{"compound": "Ga3AlP2As2", "space_group": "I4/mmm", "method": "MACE-MPA-0 (machine-learned potential)", "remark": "doubtful: the cell and its end members may not have kept one structure", "Al2PAs–Ga2PAs mixing energy (P4/mmm endmembers as reference) [meV per atom]": 7.520}